According to transition-state theory on HSE06-D3(BJ)//r2SCAN+rVV10, the reaction N-H* + Al(OiPr)3 → N-Al(OiPr)2* + iPrOH (first ligand exchange) on β-Si3N4(0001) with 6.0 NH2 and 6.0 NH per nm² (1.50 nm² cell) (remark: r2SCAN+rVV10 missed its lab check on barriers; the products lie above the transition state) has a base-10 logarithm of the forward reaction rate constant (s⁻¹) from the adsorbed complex at 100 °C of -1.5, a base-10 logarithm of the forward reaction rate constant (s⁻¹) from the adsorbed complex at 200 °C of 1.6, a base-10 logarithm of the forward reaction rate constant (s⁻¹) from the adsorbed complex at 300 °C of 3.6 and a base-10 logarithm of the forward reaction rate constant (s⁻¹) from the adsorbed complex at 400 °C of 5.1.
According to transition-state theory on HSE06-D3(BJ)//r2SCAN+rVV10, the reaction O-H* + O-Ge(OH)3* → (O)2Ge(OH)2* + H2O (condensation; following O-H* + GeCl4 → O-GeCl3* + HCl and then O-GeCl3* + H2O → O-GeCl2(OH)* + HCl and then O-GeCl2(OH)* + H2O → O-GeCl(OH)2* + HCl and then O-GeCl(OH)2* + H2O → O-Ge(OH)3* + HCl; the grafted Ge is bonded to one O of the surface) on amorphous SiO2 with 4.1 OH per nm² (1.45 nm² cell) (remark: not checked against measurements; one patch of a glass that a learned potential made) has a barrier-crossing rate constant at 100 °C expressed as log10(k/s⁻¹) of 3.3, a barrier-crossing rate constant at 200 °C expressed as log10(k/s⁻¹) of 5.1, a barrier-crossing rate constant at 300 °C expressed as log10(k/s⁻¹) of 6.2 and a barrier-crossing rate constant at 400 °C expressed as log10(k/s⁻¹) of 7.0.
At the transition-state theory on r2SCAN+rVV10 level, the etch step (*Ge)3GeBr + H2O(g) + H2O(g) → (*Ge)3Ge(OH) + HBr(g) + H2O(g) (H2O replacing Br, with a second H2O as the proton's relay) on Ge(111) covered by 1 ML Br (one per top Ge atom) (cell area 1.25 nm²) (remark: this method missed its lab check on barriers; a higher saddle may lie on the way) shows a log10 of the surface reaction rate constant in s⁻¹ at 25 °C, from the adsorbed state of -11.1, a log10 of the surface reaction rate constant in s⁻¹ at 250 °C, from the adsorbed state of -2.9 and a log10 of the surface reaction rate constant in s⁻¹ at 600 °C, from the adsorbed state of 1.4.
At the transition-state theory on r2SCAN+rVV10 level, the etch step (*Si)2(*SiH)Si(NH2) + HBr(g) → (*Si)2(*SiH)SiBr + NH3(g) (HBr replacing NH2) on Si(100)-(2×1), with one NH2 and one H on each dimer, and every NH2 on the same side of the row (1.18 nm² cell) (remark: this method missed its lab check on barriers; a higher saddle may lie on the way; a lower path may exist; the saddle covers only a later part of the step) shows a log10 k (k in s⁻¹, reaction from the adsorbed state, 25 °C) of 4.5, a log10 k (k in s⁻¹, reaction from the adsorbed state, 250 °C) of 8.4 and a log10 k (k in s⁻¹, reaction from the adsorbed state, 600 °C) of 10.6.
According to transition-state theory on rev-vdW-DF2//r2SCAN+rVV10, the reaction C2H5* + H* → C2H6(g) (recombinative desorption) at two neighbouring top atoms (In-C2H5 and In-H) on H-precovered InN(0001), reaction site excepted (three out of four top-layer atoms carry H, 1.30 nm² simulation cell) (remark: r2SCAN+rVV10 missed its lab check on barriers) has a decadic logarithm of the kinetic constant for passing over the barrier, k in s⁻¹, at 400 °C of 1.6, a decadic logarithm of the kinetic constant for passing over the barrier, k in s⁻¹, at 550 °C of 3.7 and a decadic logarithm of the kinetic constant for passing over the barrier, k in s⁻¹, at 700 °C of 5.2.